Simulation summary

When a surface Ta atom (bonded to 5 N, and to Cl of the adsorbate; 0.5 Å below the adsorbate-free surface's top heavy atom) beside reacted HCl (split into Cl (on Ta) and H (on Ta)) on bare cubic TaN(100), distorted (coverage 0.65 per nm²) is calculated with PBEsol ΔSCF on r²SCAN+rVV10 geometries (remark: its lab check passed, but had no case like this; the thin slab distorts; the surface is metastable, as it has a lower form; the slab is probably too thin, so it may be 0.4 eV off; its calibration, in a metal, may not carry over; other products may be lower), the core-level Ta 4f7/2 binding energy (from the Fermi level, calibrated to one measured line) is 23.92 eV.